Q: What does SevenNet-0 (machine-learned potential) give for MgZn6Ga2 in Immm (remark: without LO-TO splitting)?
A: The highest phonon wavenumber at q = 0 (without LO–TO splitting) is 172 1/cm.

Q: What does PET-OMat-S (machine-learned potential) give for Y3MnAl3Ge2 in P-62m (remark: not the ground state; without LO-TO splitting)?
A: The highest phonon wavenumber at q = 0 (without LO–TO splitting) is 274 1/cm.

Q: What does DFT (r2SCAN) give for Li substituting for Au in Hf3Ir2Au3 in P-62m (1 in 9)?
A: The substitution energy E_sub is 0.40 eV.

Q: What does r2SCAN+rVV10 give for a neutral Mn vacancy in MnAgAl2 in P4/mmm (32-atom cell, from the pure elements)?
A: The formation energy E_f is 1.37 eV.

Task: estimate the DFT (PBEsol) result for Ca2ScO3 in Immm.
Answer: B0 138 GPa

Q: What does DFT (PBEsol) give for a neutral missing selenium atom (VSe) in ordered Mg0.25Cd0.5Zn0.25Se in P-42m (32-atom cell, from the pure elements)?
A: The formation energy E_f is 2.79 eV.

Task: estimate the DFT (PBEsol) result for ordered Mg0.6Zn0.1Hg0.3S0.2Te0.8 in Cm.
Answer: alloy formation enthalpy from the R3m parent compounds Mg3Zn2STe4 and Mg3Hg2STe4 2.790 meV per atom

Task: estimate the PBEsol+SOC result for the Au2Zn2In(100) surface in P4/mbm (3.9 Å film).
Answer: electron work function 4.39 eV